Simulation summary

At the ωB97M-V//r2SCAN+rVV10 level, the reaction O-H* + Ru(EtCp)(NC4H4) → O-Ru(NC4H4)* + EtCpH (Ru(EtCp)(NC4H4) = (ethylcyclopentadienyl)(pyrrolyl)ruthenium) on amorphous SiO2 with 4.1×10¹⁴ OH/cm² (surface cell area 1.45 nm²) (remark: r2SCAN+rVV10 missed its lab check on barriers; a lower path may exist; one patch of a glass that a learned potential made; the adsorbed and transition states count from slightly different forms of the surface; the reference surface relaxed to a lower form; the slab has a lower form) shows an activation barrier (from the adsorbed state) of 2.08 eV.
At the RPBE//r2SCAN+rVV10 level, the reaction Ge2H6(g) + H* → GeH3* + GeH4(g) (exchange with a surface group; the molecule's Ge atom gives one of its own H atoms to the leaving group, and takes the surface's) at a surface Si atom on H-covered Si(001)-2×1 (2.36 nm² cell) (remark: not checked against measurements; a lower path may exist) shows an activation barrier (from the adsorbed state) of 1.42 eV, a transition-state energy (relative to the separated reactants) of 1.80 eV, a reverse barrier (from the adsorbed products) of 1.64 eV and an overall barrier (largest rise from any state to a later one, desorption included) of 1.80 eV.